First-principles data

DFT (r2SCAN) gives AuEuTeF in P4/nmm, #129 a ΔH_f of -1.98 eV atom⁻¹.
MACE-MPA-0 (machine-learned potential) predicts that Zn3NiBa2Si2 in P3m1, #156 has a ΔH_f of -0.25 eV atom⁻¹.
DFT (PBEsol) gives BaLi2GeO4 in I-42m, #121 a ΔH_f of -2.29 eV atom⁻¹.
MACE-MPA-0 (machine-learned potential) gives Zn3Be3SeTe5 in P3m1, #156 a ΔH_f of -0.46 eV atom⁻¹.
r2SCAN+D3(BJ)-ATM predicts that Sr2Ir in Fm-3m has a ΔH_f of -0.12 eV atom⁻¹.
DFT (PBEsol) gives SrPtSn3 in I4mm a ΔH_f of -0.65 eV atom⁻¹.
DFT (r2SCAN) predicts that CaPtAl2 in Cmcm (remark: doubtful: it includes the strain energy of another functional's geometry) has a ΔH_f of -0.94 eV atom⁻¹.
vdW-DF-C09 gives LiNbIrTl in F-43m a ΔH_f of -0.14 eV atom⁻¹.
rev-vdW-DF2 predicts that TiWS4 in Cm, #8 has a ΔH_f of -1.09 eV atom⁻¹.
DFT (r2SCAN) predicts that AgTa in P4/mmm, #123 has a ΔH_f of 0.41 eV atom⁻¹.
Measurements on In2Te3 (F-43m) find a formation enthalpy of -47 kcal/mol, or -0.408 eV/atom (298 K). r2SCAN+D3(BJ) predicts that In2Te3 in Imm2, #44 has a ΔH_f of -0.42 eV atom⁻¹.
DFT (PBEsol) gives Pb2TiLiO6 in R3, #146 a ΔH_f of -1.76 eV atom⁻¹.
DFT (r2SCAN) gives HfSr2Se4 in I4/mmm, #139 a ΔH_f of -1.88 eV atom⁻¹.
LAK gives NbOF2 in P4/mmm, #123 (remark: doubtful: it includes the strain energy of another functional's geometry) a ΔH_f of -2.98 eV atom⁻¹.
hybrid DFT (HSE06) predicts that ordered Mg0.25Hg0.75S in C2/m, #12 has a ΔH_f of -0.40 eV atom⁻¹.
RPA@r2SCAN gives SrNbNO2 in P4/mmm a ΔH_f of -2.37 eV atom⁻¹.
DFT (r2SCAN) predicts that TiTe5 in Cmmm, #65 has a ΔH_f of -0.24 eV atom⁻¹.
DFT (PBEsol) gives FeK2FCl4 in P4/mmm, #123 (remark: not the ground state) a ΔH_f of -1.65 eV atom⁻¹.
DFT (r2SCAN) gives Zn5Cd2Se7 in R3m, #160 a ΔH_f of -0.80 eV atom⁻¹.
WC gives Mg6TiO8 in Fm-3m (remark: doubtful: it includes the strain energy of another functional's geometry) a ΔH_f of -2.92 eV atom⁻¹.
DFT (r2SCAN) gives CuAs3O8 in C2/m, #12 a ΔH_f of -1.11 eV atom⁻¹.
DFT-LDA predicts that CuAgSe in P63/mmc, #194 has a ΔH_f of 0.05 eV atom⁻¹.
DFT-LDA gives Ag2Au5V in I4/mmm, #139 a ΔH_f of 0.00 eV atom⁻¹.
r2SCAN+rVV10 gives In2Cu2Mg3 in R-3m, #166 a ΔH_f of -0.08 eV atom⁻¹.